compound	system	theory	remark	result
Si(100)-(2×1):H, one H per surface dimer atom	reaction Si-H* + MoO2Cl2 → Si-MoO2Cl* + HCl (ligand exchange on a hydrogen-ended surface), periodic surface cell, 1.18 nm²	transition-state theory on HSE06-D3(BJ)//r²SCAN+rVV10	not checked against measurements	base-10 logarithm of the per-site rate (s⁻¹, per free site) of barrier crossing from the gas at 1 Torr and 100 °C -7.0; base-10 logarithm of the per-site rate (s⁻¹, per free site) of barrier crossing from the gas at 1 Torr and 200 °C -5.3; base-10 logarithm of the per-site rate (s⁻¹, per free site) of barrier crossing from the gas at 1 Torr and 300 °C -4.1; base-10 logarithm of the per-site rate (s⁻¹, per free site) of barrier crossing from the gas at 1 Torr and 400 °C -3.3; lg(k/s⁻¹), adsorbed state → TS, at 100 °C -3.0; lg(k/s⁻¹), adsorbed state → TS, at 200 °C 0.3
α-cristobalite SiO2(101) with 4.9 single silanols per nm²	etch step (*O)3Si(SH) + HF(g) → (*O)3SiF + H2S(g) (HF replacing SH), 1.63 nm² cell	transition-state theory on HSE06-D3(BJ)//r²SCAN+rVV10 with a ωB97M-V cluster correction	r2SCAN+rVV10 missed its lab check on barriers	log10 reaction rate (s⁻¹ per free site, from gas, 1 Torr, 25 °C) -15.1; log10 reaction rate (s⁻¹ per free site, from gas, 1 Torr, 250 °C) -7.5; log10 reaction rate (s⁻¹ per free site, from gas, 1 Torr, 600 °C) -3.3; log₁₀[k(25 °C)/s⁻¹] for reaction from the adsorbed complex -12.5; log₁₀[k(250 °C)/s⁻¹] for reaction from the adsorbed complex -1.8; log₁₀[k(600 °C)/s⁻¹] for reaction from the adsorbed complex 3.9